First-principles data

A Cl atom (in Cl4Mo; bonded to Mo, and to Ru of the surface; one of 2 alike) of reacted MoCl5 (split into Cl4Mo (on Al and Ru) and Cl (on Al and Ru)) on pristine RuAl (110) facet (1.00 nm⁻² coverage) was studied in r2SCAN+rVV10 (remark: other products may be lower), where its length of the Cl–Mo bond equals 2.44 angstrom, its distance from adsorbate Cl to the bonded surface Ru atom equals 2.57 angstrom and its height relative to the topmost heavy atom of the surface before adsorption equals 2.5 angstrom.
Within HSE06 on r2SCAN geometries, an In atom (bonded to 5 O; 3.15 Å from the defect) at an O vacancy holding two H (charge +2; as one H on metal and a hydroxyl; the missing O was bonded to 3 In and 1 Ga; nearest metals In at 2.1 Å, Ga at 2.1 Å, In at 2.4 Å, In at 2.6 Å and In at 3.3 Å) in amorphous In-Ga-O with In:Ga = 2:1 (remark: such values missed their lab check, which had only other elements; a learned potential made the glass) is found to have an indium-115 quadrupolar coupling C_Q of 245 MHz.